Within PBEsol, isolated Ru_ad on Cu(111) with a 1/4 ML O adlayer (remark: not checked against measurements; the adatom is metastable, as it's lower once it enters or rearranges the surface; the added element's arrangement is assumed) is found to have an activation energy for adatom hopping along the easiest direction of 1.648 eV.